Calculated properties

cubic Ta4Co2N [Fd-3m, No. 227], neutral Ta_Co center, 28-atom cell / DFT (PBE) / mean outward shift of the defect site's first shell of neighbours: 0.022 Å / largest shift of a host atom: 0.304 Å
hexagonal CdZnPF [P-6m2, No. 187] / DFT (PBEsol) / density of states within about 0.2 eV of the Fermi level: 0.078 states/eV per atom
ZrAs2 [Pnma], Bi substituting for As (7-fold site), 1 in 16 / DFT (r2SCAN) (remark: doubtful: it includes the strain energy of another functional's geometry) / substitution energy: 1.50 eV
NaLi3Sb2Nb2O12 [R3] / DFT (PBE) / bulk modulus: 127 GPa
cubic ordered ZnTe0.75S0.25 [P-43m, No. 215] / DFT (PBEsol) / volume: 25.6 Å³/atom
Hf5C2N3 [C2/m], O substituting for C, 1 in 6 / DFT (PBEsol) / density of states within about 0.4 eV of the Fermi level: 0.245 states/eV per atom
Nb4SeSTe6, 2D sheet / DFT (PBE) (remark: doubtful) / work function: 5.12 eV
orthorhombic TiCrO4 [Pmn21, No. 31] / WC (remark: doubtful: it includes the strain energy of another functional's geometry) / energy of formation: -2.58 eV/atom
tetragonal ZrO2 [P42/nmc, No. 137], neutral V_O center, 24-atom cell, Zr-rich / PET-OMat-S (machine-learned potential) / defect formation energy: 0.76 eV
monoclinic ordered Zr0.4Ti0.6N [C2/m, No. 12], (001)-oriented surface, 14.6 Å film / DFT (PBEsol) / mean distance to the nearest neighbour: 2.073 Å / distance between the film's outermost nuclei: 13.59 Å / shortest distance between two atoms: 1.949 Å
rocksalt GeC, (001)-oriented surface, 8.7 Å film / DFT-LDA (remark: doubtful: it includes the strain energy of another functional's geometry) / surface energy: 1.00 J/m2
FeB-type TiSi [Pnma, No. 62], (001)-oriented surface, 10.0 Å film / PET-OMat-S (machine-learned potential) / surface energy: 2.31 J/m2